Computed values

Compound & Space group & System & Method & Remark & Calculated band gap [eV] & expt. \\
\hline
rutile VO2 & P42/mnm & +2% uniaxial strain along [110] & DFT-LDA & - & 0.0 & unstrained VO2 (phase not stated): band gap 0.6 eV (insulating phase) \\
HfZrS3Te & Cm & -0.75% biaxial strain in the (100) plane & vdW-DF2 & doubtful: the gap is so narrow that the bands may be crossed or inverted & 0.1 & - \\
Ta$_5$Ge & No. 65 & fixed Ta$_5$Sn cell & HSE06 hybrid DFT & - & 0.0 & - \\
Ag2B2SeTe3 & C2 & - & HISS & - & 2.1 & - \\